## amorphous InGaZnO4 (cooled at 270 K/ps), Zn atom (with a share of the trapped electrons; neighbours O at 1.92, 2.10 and 2.19 Å; nearest metal In at 2.68 Å; 1.73 Å from the defect) at an O vacancy (charge 0; the missing O was bonded to 1 In and 3 Zn; nearest metals In at 1.4 Å, Zn at 1.7 Å, Zn at 2.1 Å, Zn at 2.4 Å and Ga at 3.7 Å)
LAK on r²SCAN geometries results
remark: such values missed their lab check; a learned potential made the glass
⁶⁷Zn quadrupolar coupling constant C_Q: -28.6 MHz
EFG asymmetry parameter η: 0.61

## amorphous In-Ga-Zn oxide (In:Ga:Zn = 1:3:2), Zn atom (bonded to 4 O; 3.24 Å from the defect) at an O vacancy (charge 0; the missing O was bonded to 1 In, 1 Ga and 1 Zn; nearest metals Zn at 1.7 Å, In at 2.0 Å, Ga at 2.6 Å, Zn at 3.2 Å and Ga at 3.6 Å)
r2SCAN results
remark: such values missed their lab check; a learned potential made the glass
⁶⁷Zn quadrupolar coupling constant C_Q: 25.3 MHz
EFG asymmetry parameter η: 0.53